DFT results

compound & symmetry & functional & remark & E$_{mix}$ (ref. PbSnSeTe and PbSnSTe, both Pmm2) [meV atom⁻¹] \\
\hline
Sn2Pb2SeSTe2 & Pmm2 & PET-OMAD-S (machine-learned potential) & doubtful: the cell and its end members may not have kept one structure & 5.975 \\